Simulation summary

crystal, case, method, result
gaseous VO(OiPr), name: isopropoxooxovanadium, ωB97X-D3(BJ), shortest V–O bond length (central atom to ligand) 1.593 angstrom; largest V–O separation between centre and ligand 1.834 angstrom; θ_O-V-O 155 °
gaseous VO(OH)3⁺, "doublet, cation of: trihydroxooxovanadium", ωB97X-D3(BJ), shortest V–O bond length (central atom to ligand) 1.536 angstrom; largest V–O separation between centre and ligand 2.019 angstrom; O-V-O bond angle (min.) 97 °; largest oxygen–vanadium–oxygen bond angle 114 °